Computed values

| Formula | Functional | Remark | Barrier to interstitial diffusion of O along [1-10] [eV] | Barrier to interstitial diffusion of O along [33-2] [eV] |
|---|---|---|---|---|
| O diffusion along the Σ11 (113)[1-10] symmetric tilt grain boundary in fcc Rh | DFT-PBEsol | the same calculation in r2SCAN missed its lab check | 0.73 | 1.49 |